Calculated properties

r2SCAN meta-GGA run on NaCl-type zirconium monoarsenide, (111) slab, terminated by half a layer of Zr, with As beneath finished: γ_surf = 1.70 J/m²
r²SCAN+rVV10 run on vanadium telluride V5Te8 (C2/m, No. 12), (11-1) slab, terminated by 2 Te, with V2Te2 beneath finished: γ_surf = 0.51 J/m²
r2SCAN meta-GGA run on intermetallic VSn2 (Fddd, No. 70), (010) slab, Sn-terminated, with V2Sn2 beneath finished: γ_surf = 0.91 J/m²
r2SCAN meta-GGA run on aluminum orthotantalate (C2/m, No. 12), (40-1) slab, terminated by 2 O, with Ta beneath finished: γ_surf = 0.99 J/m²
r²SCAN+rVV10 run on silicon(IV) sulfide (P21/c, No. 14), (100) slab, S-terminated, with S and Si beneath finished: γ_surf = 0.12 J/m²
r2SCAN meta-GGA run on neodymium phosphide NdP5 (P21/m, No. 11), (100) slab, Nd-terminated, with 3 P beneath finished: γ_surf = 0.70 J/m²
r²SCAN+rVV10 run on Y4As2TeSe (P2/m, No. 10), (111) slab, Y4As2TeSe-terminated, with Y4As2TeSe beneath finished: γ_surf = 0.77 J/m²
r2SCAN meta-GGA run on lithium barium copper oxide LiBa2Cu3O6 (Fmmm, No. 69), (111) slab, terminated by half a layer of Cu, with O beneath finished: γ_surf = 0.78 J/m²